DFT results

- MoSSe bilayer on the AbA BcB-to-AbA CaC sliding path, upper layer S-Mo-Se and lower layer Se-Mo-S (bottom to top), at -2% biaxial strain, sites lettered from the bottom, anions in capitals: HSE06-D3(BJ) on r2SCAN+rVV10 geometries (remark: not checked against measurements) change in the electrostatic potential step (vacuum above minus below) 110.5 mV, switchable 2D polarization (half the magnitude of the change in the vertical dipole per area) 0.489 pC/m